Q: What does RPBE ΔSCF on r2SCAN+rVV10 geometries give for an S atom (bonded to 3 O and C) of intact adsorbed MeSO3H on bare Cu(111) surface (surface coverage 1.14 nm⁻²) (remark: not checked against measurements)?
A: The core-level S 2p3/2 binding-energy shift (relative to S bonded to 3 O and C in gaseous MeSO3H, after adding the adsorbate-free surface's work function) is -1.58 eV.

Task: estimate the r2SCAN ΔSCF on r2SCAN+rVV10 geometries result for an S atom (bonded to H and C, and to 2 Mo of the surface) of intact adsorbed PhSH on bare Mo(110) surface (surface coverage 0.89 nm⁻²) (remark: not checked against measurements; at best metastable, as a reacted form is lower).
Answer: core-level S 2p3/2 binding-energy shift (relative to S bonded to H and C in gaseous PhSH, after adding the adsorbate-free surface's work function) -0.64 eV, initial-state part of the S 2p3/2 shift (relative to S bonded to H and C in gaseous PhSH, after adding the adsorbate-free surface's work function) 2.44 eV and final-state (screening) part of the S 2p3/2 shift (relative to S bonded to H and C in gaseous PhSH, after adding the adsorbate-free surface's work function) -3.08 eV

Task: estimate the HSE06 ΔSCF on r2SCAN+rVV10 geometries result for an S atom (bonded to 3 O and C) of intact adsorbed MeSO3H on hydroxylated monoclinic HfO<sub>2</sub>(-111) surface (2.3 terminal OH/nm², 2.3 bridging OH/nm²) (surface coverage 0.76 nm⁻²) (remark: not checked against measurements; at best metastable, as a reacted form is lower).
Answer: S 2p3/2 binding energy shift with respect to S bound to 3 O and one C in gaseous methanesulfonic acid 0.30 eV

Q: What does HSE06 ΔSCF on r2SCAN+rVV10 geometries give for an S atom (bonded to 2 Si of the surface) of adsorbed atomic S on silicon (100) surface in the 2×1 reconstruction with one hydrogen atom bonded to each dimer atom (surface coverage 0.85 nm⁻²) (remark: not checked against measurements; a bond of the surface opens)?
A: The S 2p3/2 binding energy shift relative to S bonded to 2 H in gas-phase H<sub>2</sub>S is -3.68 eV.

Q: What does PBEsol ΔSCF on r2SCAN+rVV10 geometries give for an S atom (in CH3O3S, which has no bond to the surface; bonded to 3 O and C; accepting an H bond from N) of reacted MeSO3H (split into CH3O3S (with no bond to the surface) and H (on N)) on β-Si3N4(0001) with 6.0 NH2 and 6.0 NH per nm² (coverage 0.67 per nm²) (remark: not checked against measurements; other products may be lower)?
A: The S 2p3/2 binding energy shift with respect to S bound to 3 O and one C in gaseous methanesulfonic acid is -3.09 eV.

Q: What does r2SCAN ΔSCF on r2SCAN+rVV10 geometries give for an S atom (in a molecule with no bond to the surface; bonded to H and C; accepting an H bond from O, donating an H bond to O) of intact adsorbed PhSH on OH-terminated amorphous SiO<sub>2</sub> (4.1 OH nm⁻²) (surface coverage 0.69 nm⁻²) (remark: not checked against measurements; one small patch, and a learned potential made the glass; the surface is metastable, as it has a lower form)?
A: The core-level S 2p3/2 binding-energy shift (relative to S bonded to H and C in gaseous PhSH) is -0.32 eV, the initial-state part of the S 2p3/2 shift (relative to S bonded to H and C in gaseous PhSH) is 0.45 eV and the final-state (screening) part of the S 2p3/2 shift (relative to S bonded to H and C in gaseous PhSH) is -0.77 eV.

Q: What does RPBE ΔSCF on r2SCAN+rVV10 geometries give for an S atom (bonded to H and C, and to Ni of the surface) of intact adsorbed EtSH on clean NiAl(110) surface (surface coverage 1.08 nm⁻²) (remark: not checked against measurements)?
A: The core-level S 2p3/2 binding-energy shift (relative to S bonded to H and C in gaseous EtSH, after adding the adsorbate-free surface's work function) is -0.87 eV.

Task: estimate the r2SCAN ΔSCF on r2SCAN+rVV10 geometries result for an S atom (in CH3O2S; bonded to 2 O and C) of reacted MeSO3H (split into CH3O2S (on Ti) and OH (on Ti)) on bare TiN(100) (coverage 0.86 per nm²) (remark: not checked against measurements; other products may be lower).
Answer: core-level S 2p3/2 binding-energy shift (relative to S bonded to 3 O and C in gaseous MeSO3H, after adding the adsorbate-free surface's work function) -5.11 eV, initial-state part of the S 2p3/2 shift (relative to S bonded to 3 O and C in gaseous MeSO3H, after adding the adsorbate-free surface's work function) -2.50 eV and final-state (screening) part of the S 2p3/2 shift (relative to S bonded to 3 O and C in gaseous MeSO3H, after adding the adsorbate-free surface's work function) -2.61 eV